Calculations on Rb$_3$Tl$_2$I$_5$ in C2/m, #12 with r2SCAN+rVV10 yield an electron effective mass m$_n$* (density of states) of 1.3 m₀, an effective DOS N$_c$ (T = 300 K) of 3.6e+19 per cm³, an energy distance from the lowest conduction band to the next of 0.62 eV, a hole effective mass of 4.0 m₀, an effective hole mass for density of states calculations of 6.0 m₀ and a hole effective density of states (Nv) at room temperature of 3.7e+20 per cm³.
With r2SCAN, we obtain for Mg$_2$PSe in R3m, #160 an electron effective mass m$_n$* (density of states) of 0.21 m₀, an effective DOS N$_c$ (T = 300 K) of 2.5e+18 per cm³, an energy distance from the lowest conduction band to the next of 0.78 eV, a hole effective mass of 1.1 m₀, an effective hole mass for density of states calculations of 2.7 m₀ and a hole effective density of states (Nv) at room temperature of 1.1e+20 per cm³.
Calculations on PbBiO$_2$F in P3m1, #156 with r2SCAN+rVV10 yield an electron effective mass m$_n$* (density of states) of 0.98 m₀, an effective DOS N$_c$ (T = 300 K) of 2.4e+19 per cm³, an energy distance from the lowest conduction band to the next of 2.21 eV, a hole effective mass of 1.5 m₀, an effective hole mass for density of states calculations of 1.6 m₀ and a hole effective density of states (Nv) at room temperature of 4.9e+19 per cm³.
Calculations on Y$_5$Os$_2$O$_{12}$ in C2/m, #12 with r2SCAN yield an electron effective mass m$_n$* (density of states) of 7.5 m₀, an effective DOS N$_c$ (T = 300 K) of 5.2e+20 per cm³, a CB1–CB2 separation within the CBM spin channel of 0.36 eV, a hole effective mass of 19 m₀, an effective hole mass for density of states calculations of 15 m₀ and a hole effective density of states (Nv) at room temperature of 1.5e+21 per cm³.
With r2SCAN, we obtain for Ba$_5$Ru$_2$O$_9$Cl$_2$ in P6$_3$/mmc, #194 an electron effective mass m$_n$* (density of states) of 4.4 m₀, an effective DOS N$_c$ (T = 300 K) of 2.3e+20 per cm³, a CB1–CB2 separation within the CBM spin channel of 0.00 eV, a hole effective mass of 9.9 m₀, an effective hole mass for density of states calculations of 14 m₀ and a hole effective density of states (Nv) at room temperature of 1.3e+21 per cm³.
With r2SCAN+rVV10, we obtain for KGdMgS$_3$ in P2$_1$/m, #11 an electron effective mass m$_n$* (density of states) of 2.1 m₀, an effective DOS N$_c$ (T = 300 K) of 7.4e+19 per cm³, a CB1–CB2 separation within the CBM spin channel of 0.04 eV, a hole effective mass of 2.6 m₀, an effective hole mass for density of states calculations of 4.2 m₀ and a hole effective density of states (Nv) at room temperature of 2.1e+20 per cm³.
Calculations on Cs$_5$PmO$_4$ in Pmmn, #59 with r2SCAN+rVV10 yield an electron effective mass m$_n$* (density of states) of 0.50 m₀, an effective DOS N$_c$ (T = 300 K) of 8.9e+18 per cm³, an energy distance from the lowest conduction band to the next of 0.73 eV, a hole effective mass of 2.6 m₀, an effective hole mass for density of states calculations of 2.6 m₀ and a hole effective density of states (Nv) at room temperature of 1e+20 per cm³.
Calculations on Cs$_2$KPmCl$_6$ in P2$_1$/c, #14 with r2SCAN+rVV10 yield an electron effective mass m$_n$* (density of states) of 3.7 m₀, an effective DOS N$_c$ (T = 300 K) of 1.8e+20 per cm³, an energy distance from the lowest conduction band to the next of 0.00 eV, a hole effective mass of 19 m₀, an effective hole mass for density of states calculations of 19 m₀ and a hole effective density of states (Nv) at room temperature of 2.1e+21 per cm³.
Calculations on RaLaCuO$_2$(BO$_3$) in P4bm, #100 with r2SCAN yield an electron effective mass m$_n$* (density of states) of 1.8 m₀, an effective DOS N$_c$ (T = 300 K) of 5.9e+19 per cm³, a CB1–CB2 separation within the CBM spin channel of 3.91 eV, a hole effective mass of 0.61 m₀, an effective hole mass for density of states calculations of 2.3 m₀ and a hole effective density of states (Nv) at room temperature of 8.8e+19 per cm³.
With r2SCAN+rVV10, we obtain for BaLaCuTe$_3$ in P2$_1$/m, #11 an electron effective mass m$_n$* (density of states) of 0.70 m₀, an effective DOS N$_c$ (T = 300 K) of 1.5e+19 per cm³, an energy distance from the lowest conduction band to the next of 0.41 eV, a hole effective mass of 1.1 m₀, an effective hole mass for density of states calculations of 3.0 m₀ and a hole effective density of states (Nv) at room temperature of 1.3e+20 per cm³.
Calculations on Ca$_5$Ta$_4$O$_{15}$ in P$\bar{3}$c1, #165 with r2SCAN yield an electron effective mass m$_n$* (density of states) of 5.8 m₀, an effective DOS N$_c$ (T = 300 K) of 3.5e+20 per cm³, an energy distance from the lowest conduction band to the next of 0.00 eV, a hole effective mass of 4.9 m₀, an effective hole mass for density of states calculations of 6.4 m₀ and a hole effective density of states (Nv) at room temperature of 4e+20 per cm³.
Calculations on Na$_2$TbWO$_4$(PO$_4$) in Ibca, #73 with r2SCAN yield an electron effective mass m$_n$* (density of states) of 3.5 m₀, an effective DOS N$_c$ (T = 300 K) of 1.7e+20 per cm³, an energy distance from the lowest conduction band to the next of 0.00 eV, a hole effective mass of 12 m₀, an effective hole mass for density of states calculations of 11 m₀ and a hole effective density of states (Nv) at room temperature of 8.9e+20 per cm³.